Computed values

| Formula | Symmetry | System | Theory | Remark | Energy of substitution [eV] |
|---|---|---|---|---|---|
| orthorhombic ordered HfSn0.5Ge0.5O4 | #35 | substitutional Pb on the Sn site (Pb_Sn), 1/4 substitution | PET-OMAD-S (machine-learned potential) | - | 2.83 |
| tetragonal Ba2Hg | #139 | substitutional In on the Hg site (In_Hg), 1/9 substitution | PET-MAD-S 1.6 (machine-learned potential) | - | -0.06 |
| tetragonal MgInAlTe4 | #82 | substitutional Ga on the In site (Ga_In), 1/5 substitution | SevenNet-l3i5 (machine-learned potential) | - | 0.03 |
| hexagonal CaYPd4In2 | #187 | substitutional W on the Ca site (W_Ca), 1/4 substitution | PBEsol | - | 3.61 |
| orthorhombic La2Pd4As3Te | #21 | substitutional Si on the As site (Si_As) (5-fold site), 1/9 substitution | PBEsol | - | -0.17 |
| rhombohedral GaBPAs | #160 | substitutional Si on the Ga site (Si_Ga), -1.2% biaxial strain in the (0001) plane (indexed on the ordered cell), 1 in 7 | HSE06 | doubtful: it includes the strain energy of another functional's geometry | 1.20 |
| tetragonal trimanganese silicide | #123 | substitutional Ge on the Si site (Ge_Si), 1/8 substitution | MACE-MPA-0 (machine-learned potential) | - | 0.98 |
| Zr2Ta3Ge4 | P21/c | Nb substituting for Ta (14-fold site), 1 in 12 | r²SCAN | - | -0.27 |